Simulation summary

[PBEsol on rescaled r²SCAN geometries] MoSi2 [I4/mmm], cleavage through a sheet of Zr on Mo sites in the (001) plane, C11b structure, 2.44 Zr per nm² or 1 per 4 primitive cells of the plane, neutral cell, cut between atomic planes 1.33 Å apart, with Si outermost on both sides (remark: not checked against measurements): change in the work of rigid separation from the pure host value, per zirconium atom = -0.71 eV, ideal cleavage strength (rigid separation, estimated at the opening where the r2SCAN stress peaks) = 34.0 GPa, relative shift of the maximum traction from the pure-crystal value, estimated at the opening of maximum traction in r2SCAN = -5.1 %